Computed values

A Ga atom (bonded to 4 O; 3.53 Å from the defect) at an O vacancy (charge +2; the missing O was bonded to 1 Ga and 2 Zn; nearest metals Zn at 1.9 Å, Zn at 2.0 Å, Ga at 2.2 Å, Zn at 3.3 Å and Ga at 3.5 Å) in InGaZnO₄ (amorphous, low density, 5.24 g/cm³) was studied in LAK on r²SCAN geometries (remark: such values missed their lab check; a learned potential made the glass; the sign means little, as η is near 1), where its quadrupole coupling C_Q of ⁷¹Ga equals -20.6 MHz.